r2SCAN gives Ga4AsPSb2 in I-4 ([100] axis strained by +1.5%, remaining dimensions unchanged) a lowest optical phonon at the zone centre (negative if imaginary) of 72.53 cm⁻¹.
PBEsol gives Ga2NbTi3N2 in P3m1 a lowest optical phonon at the zone centre (negative if imaginary) of 93.90 cm⁻¹.
MACE-MPA-0 (machine-learned potential) predicts that SnNiZr2 in P21/m has a lowest optical phonon at the zone centre (negative if imaginary) of 62.58 cm⁻¹.
PET-MAD-S 1.6 (machine-learned potential) predicts that PdV2SrS8 in P-3 has a lowest optical phonon at the zone centre (negative if imaginary) of 42.95 cm⁻¹.
PET-OMat-S (machine-learned potential) predicts that SnFeMnV in F-43m (same cell size and shape as TaMnFeSn) has a lowest optical phonon at the zone centre (negative if imaginary) of 109.5 cm⁻¹.
r2SCAN gives ordered Ga0.25Al0.75N in P-4m2 (-1% (100) biaxial strain) (remark: doubtful: the pseudopotential, basis or grid may have caused an error) a lowest optical phonon at the zone centre (negative if imaginary) of 185.2 cm⁻¹.
HSE06 predicts that InCdVBr6 in P312 has a lowest optical phonon at the zone centre (negative if imaginary) of 26.02 cm⁻¹.
PET-MAD-S 1.6 (machine-learned potential) predicts that ordered Li2S0.5Se0.5 in P4/mmm has a lowest optical phonon at the zone centre (negative if imaginary) of 160.4 cm⁻¹.
LDA predicts that NiSrF6 in R-3m has a lowest optical phonon at the zone centre (negative if imaginary) of -63.61 cm⁻¹.
PBEsol predicts that ZnAsP in I212121 has a lowest optical phonon at the zone centre (negative if imaginary) of 79.66 cm⁻¹.
PET-OMAD-S (machine-learned potential) gives MoTaSi2C4 in P3m1 (at a pressure of 4 GPa) a lowest optical phonon at the zone centre (negative if imaginary) of 65.80 cm⁻¹.
r2SCAN predicts that Al4BiAsSb2 in R3m has a lowest optical phonon at the zone centre (negative if imaginary) of 37.39 cm⁻¹.